Calculated properties

According to r²SCAN with semicore states, an In atom (bonded to 5 O at 2.10 to 2.30 Å) in amorphous In-Zn-O with In:Zn = 5:1 (quenched structure 7, no defects) (remark: such values missed their lab check, which had only other elements; a learned potential made the glass) has a nuclear quadrupole interaction constant C_Q(¹¹⁵In) of 209 MHz.
At the LAK on r²SCAN geometries level, an In atom (bonded to 6 O at 2.07 to 2.23 Å) in amorphous InGaZnO4 cooled from the melt at 3 K/ps (quenched structure 6, no defects) (remark: such values missed their lab check, which had only other elements; a learned potential made the glass) shows a nuclear quadrupole interaction constant C_Q(¹¹⁵In) of 117 MHz.
According to LAK on r²SCAN geometries, an In atom (bonded to 5 O; 3.25 Å from the defect) at interstitial H (charge +1; as a hydroxyl; nearest metals In at 2.5 Å, In at 2.6 Å, In at 2.6 Å, In at 2.7 Å and In at 3.2 Å) in amorphous oxide with a metal composition of In:Ga:Zn = 10:1:1 (remark: such values missed their lab check, which had only other elements; a learned potential made the glass) has a nuclear quadrupole interaction constant C_Q(¹¹⁵In) of 248 MHz.
At the LAK on r²SCAN geometries level, an In atom (bonded to 6 O; 3.58 Å from the defect) at an O vacancy with one H 2.3 Å away (charge -1; as H on metal; the missing O was bonded to 3 In and 1 Ga; the metals nearest to the vacant site are Ga at 1.8 Å, In at 2.1 Å, In at 2.3 Å, In at 2.7 Å and Zn at 3.0 Å) in amorphous In-Ga-Zn oxide (In:Ga:Zn = 3:1:2) (remark: such values missed their lab check, which had only other elements; a learned potential made the glass; the structure isn't a minimum in HSE06; it may ionize in a larger cell; metals trap two of the electrons, and in HSE06 such forms are almost never as stable as charge +1) shows a nuclear quadrupole interaction constant C_Q(¹¹⁵In) of 206 MHz.
According to r²SCAN with semicore states, an In atom (bonded to 6 O at 2.04 to 2.41 Å) in In2O3 in the amorphous phase (quenched structure 5, no defects) (remark: such values missed their lab check, which had only other elements; a learned potential made the glass) has a nuclear quadrupole interaction constant C_Q(¹¹⁵In) of -278 MHz.
According to LAK on r²SCAN geometries, an In atom (bonded to 5 O; 2.59 Å from the defect) at an O vacancy holding two H (charge 0; as two H on metals; the missing O was bonded to 2 In and 2 Ga; nearest metals Ga at 2.2 Å, In at 2.3 Å, In at 2.4 Å, Ga at 2.5 Å and In at 3.4 Å) in amorphous In-Ga-Zn oxide (In:Ga:Zn = 2:3:1) (remark: such values missed their lab check, which had only other elements; a learned potential made the glass) has a nuclear quadrupole interaction constant C_Q(¹¹⁵In) of 302 MHz.
According to LAK on r²SCAN geometries, an In atom (bonded to 5 O at 2.07 to 2.14 Å) in amorphous In-Ga-Zn oxide (In:Ga:Zn = 5:1:6) (defect-free, quenched sample 5) (remark: such values missed their lab check, which had only other elements; a learned potential made the glass) has a nuclear quadrupole interaction constant C_Q(¹¹⁵In) of 160 MHz.
At the HSE06 on r²SCAN geometries level, an In atom (bonded to 5 O; 3.33 Å from the defect) at interstitial H (charge -1; as H on metal; nearest metals Zn at 1.7 Å, In at 2.0 Å, Zn at 2.5 Å, In at 3.1 Å and In at 3.3 Å) in amorphous In-Zn-O with In:Zn = 2:1 (remark: such values missed their lab check, which had only other elements; a learned potential made the glass; usually not the lowest form at this charge; includes a lasting rearrangement of the glass; the sign means little, as η is near 1) shows a nuclear quadrupole interaction constant C_Q(¹¹⁵In) of -175 MHz.
At the LAK on r²SCAN geometries level, an In atom (bonded to 6 O; 2.57 Å from the defect) at interstitial H (charge -1; as a hydroxyl; nearest metals In at 2.6 Å, In at 2.6 Å, Zn at 2.8 Å, In at 2.9 Å and Zn at 3.1 Å) in amorphous In-Ga-Zn oxide (In:Ga:Zn = 2:1:2) (remark: such values missed their lab check, which had only other elements; a learned potential made the glass; it may ionize in a larger cell; metals trap two of the electrons, and in HSE06 such forms are almost never as stable as charge +1) shows a nuclear quadrupole interaction constant C_Q(¹¹⁵In) of -194 MHz.
According to HSE06 on r²SCAN geometries, an In atom (bonded to 5 O; 3.76 Å from the defect) at an O vacancy (charge 0; the missing O was bonded to 1 In and 3 Zn; nearest metals In at 1.5 Å, Zn at 1.9 Å, Zn at 2.2 Å, Zn at 2.9 Å and Zn at 3.3 Å) in amorphous In-Zn oxide (In:Zn = 1:1) (remark: such values missed their lab check, which had only other elements; a learned potential made the glass) has a nuclear quadrupole interaction constant C_Q(¹¹⁵In) of 179 MHz.
According to LAK on r²SCAN geometries, an In atom (neighbours O at 2.05, 2.10, 2.14 and 2.35 Å; H at 1.80 Å; nearest metal Ga at 3.15 Å; 1.8 Å from the defect) at interstitial H (charge -1; as H on metal; nearest metals In at 1.8 Å, In at 2.0 Å, Ga at 3.1 Å, Ga at 3.5 Å and Ga at 3.7 Å) in amorphous In-Ga-O with In:Ga = 1:1 (remark: such values missed their lab check, which had only other elements; a learned potential made the glass; usually not the lowest form at this charge) has a nuclear quadrupole interaction constant C_Q(¹¹⁵In) of 180 MHz and a quadrupolar asymmetry parameter ηQ of 0.43.
According to LAK on r²SCAN geometries, an In atom (with a share of the trapped electrons; neighbours O at 2.13, 2.14, 2.35, 2.37 and 2.48 Å; nearest metal In at 2.98 Å; 5.54 Å from the defect) at interstitial H (charge -1; as a hydroxyl; nearest metals Ga at 2.5 Å, Ga at 2.6 Å, Ga at 2.6 Å, In at 2.8 Å and In at 2.8 Å) in amorphous oxide with a metal composition of In:Ga:Zn = 3:2:1 (remark: such values missed their lab check, which had only other elements; a learned potential made the glass; it may ionize in a larger cell; metals trap two of the electrons, and in HSE06 such forms are almost never as stable as charge +1; includes a lasting rearrangement of the glass) has a nuclear quadrupole interaction constant C_Q(¹¹⁵In) of 213 MHz and a quadrupolar asymmetry parameter ηQ of 0.40.